## N dangling bond (backed by two Si) with S in place of the N near the interface of nitrided SiO2 on Si0.75Ge0.25(110) strained to Si, 0.2 Å from interface 2 on the Si₀.₇₅Ge₀.₂₅ side
r2SCAN results
remark: one site in one model; the defect moves or rebonds away from this site; not checked against measurements
passivation reaction energy (negative if exothermic) exchanging atoms with orthorhombic S8 and N2 molecules (Fermi level at mid-gap of Si0.75Ge0.25): 0.24 eV

## ZB GaAs, Se–vacancy defect pair (Se(As)–v(Ga)), charge-state-specific ground-state geometry
DD-r2SCAN results
remark: the spin is unsure
defect relaxation volume for q = 0: -10.0 Å^3
dE_f/dε for biaxial strain in the (001) plane, tension positive, q = 0: 54 meV/%
strain derivative of the defect formation energy for uniaxial stress along [110] (tensile strain positive), charge state 0, minimum over defect orientations: 1 meV/%
highest slope of formation energy vs. tensile strain among defect orientations, uniaxial stress along [110], charge 0: 52 meV/%